First-principles data

BaAgSi (Immm) | HSE03 | N(E) within ~0.4 eV of EF 0.551 states/eV per atom
AlB2-type MgB2, substitutional rhenium impurity at the magnesium site, 1 of 24 replaced | r2SCAN | N(E) within ~0.4 eV of EF 0.210 states/eV per atom
Fe7Pt6Pd (P4/mmm) | LDA | N(E) within ~0.4 eV of EF 0.830 states/eV per atom | spin polarization near the Fermi level -32.36 % | largest local magnetic moment (spin contribution) 2.879 μ_B
TiMo5Al2 (P-4m2), neutral aluminum on the titanium site, 32-atom supercell, referenced to the pure elements | N12 (remark: doubtful: it includes the strain energy of another functional's geometry) | E_form 1.0 eV
HfRuGa5 (P4/mmm), neutral C interstitial, 28-atom cell | LDA | N(E) within ~0.4 eV of EF 0.360 states/eV per atom
LaPtGa2 (Cmcm) | PBEsol | volume 21 Å^3/atom
CoAg (P-3m1) | EAM (force field) | polycrystalline shear modulus in the Voigt-Reuss-Hill approximation 47.12 GPa | Hill-averaged Young's modulus 127.2 GPa | C11 211.1 GPa | C12 120.9 GPa | C13 94.59 GPa | C33 227.9 GPa
ordered SnSe0.25Te0.75 (P2/c), neutral tin on the selenium site, 32-atom supercell, referenced to the pure elements | PBEsol (remark: doubtful) | E_form 1.3 eV
LaRhSi2 (P2_1/m) | HSEsol | N(E) within ~0.4 eV of EF 0.448 states/eV per atom
InCrBF6 (P1), substitutional copper impurity at the chromium site, 1 of 4 replaced | PBEsol | total magnetic moment per cell 11 μ_B | largest local magnetic moment (spin contribution) 3.038 μ_B
Cu7Al (Fm-3m), substitutional gallium impurity at the aluminum site, 1 of 4 replaced | r2SCAN+SOC | N(E) within ~0.4 eV of EF 0.277 states/eV per atom
Bi2S2Se, I substituting for Se in a sheet, 1 in 7 | rMS-RPBEl (remark: doubtful: it includes the strain energy of another functional's geometry) | substitutional energy 1.1 eV
ordered Ba2Si0.5Ge0.5 (R-3m), (11-20)-oriented surface, d_slab = 11.1 Å | GW (G0W0 from r2SCAN) | theoretical smallest valence-to-conduction band gap at the same k-point 0.500 eV
2H-ScCuO2 (P6_3/mmc) | evGW0@PBEsol | theoretical max. energy gap near EF 3.875 eV | theoretical occupied-unoccupied gap 3.875 eV; vs measured: ScCuO2 (phase not stated): optical gap 3.3 eV
SrNi2As2O8 (R-3), neutral O vacancy (4-fold site), 52-atom cell | HSE06 | theoretical max. energy gap near EF 3.882 eV | theoretical occupied-unoccupied gap 3.882 eV | total magnetic moment per cell 16 μ_B | largest local magnetic moment (spin contribution) 1.752 μ_B
TiIrO4 (I4_1md) | SevenNet-0 (machine-learned potential) | polycrystalline shear modulus in the Voigt-Reuss-Hill approximation 60.87 GPa | Hill-averaged Young's modulus 167.2 GPa | C11 398.7 GPa | C12 54.43 GPa | C13 190.9 GPa | C33 312.7 GPa
Rb2RuCl5Br (I4mm), (100) surface, 7.0 Å film | PBEsol | E_vac − EF 5.8 eV
Be3HgTe2S2 (Cmm2) | MACE-MPA-0 (machine-learned potential) | bulk modulus B0 58 GPa
SrScIn, (100) film, about 7 Å thick (on the ordered crystal's own axes), with Sn for the outermost In | HSE06 | theoretical band-gap energy 0.0 eV
ZrPd2O6 (P-31m), (11-20) surface, 7.6 Å film | HISS | conduction band minimum below the vacuum level 6.0 eV
CaTlSbCl6 (P312), (11-20)-oriented surface, d_slab = 14.0 Å | r2SCAN | conduction band minimum below the vacuum level 3.5 eV
C14 YOs2, substitutional calcium impurity at the yttrium site, 8.33% Ca-doped | r2SCAN | unit cell dimension a 5.272 Å | c lattice constant 8.911 Å | avg. dopant–NN distance (16 neighbors) 3.161 Å | change in average atomic volume -0.038 %
Ag4Bi3SbO4S4 (I4mm) | r2SCAN+D3(BJ) | volume 17 Å^3/atom
BaHBr2 (P2/m), neutral H vacancy, 32-atom cell, from the pure elements | r2SCAN | E_form 2.1 eV